According to ωB97M-V//ωB97X-D3(BJ), the gas-phase dissociative ionization e⁻ + Ru(allyl)I → Ru(allyl)⁺ + I + 2 e⁻ (remark: not checked against measurements) has a thermochemical onset at 0 K of 9.37 eV.